First-principles data

- Mg4S2SeTe [P3m1], -4.5% biaxial strain in the (0001) plane, other dimensions held: HSE06@PBE theoretical electronic band gap 1.96 eV
- ordered Si0.5Sn0.5 [No. 187]: DFT-LDA C33 152.4 GPa, C44 32.36 GPa
- ZrTi2N3 [P-3m1], P3m1 order with 33% unlike pairs: optB86b-vdW (remark: doubtful: it includes the strain energy of another functional's geometry) energy measured from that of the P-3m1 ordering with an unlike-pair fraction of 33% 0.013 meV atom⁻¹
- WCrO6, sheet, on the lattice of WMoO6: SevenNet-0 (machine-learned potential) (remark: without LO-TO splitting) maximum zone-center phonon frequency (no LO-TO splitting) 1022 1/cm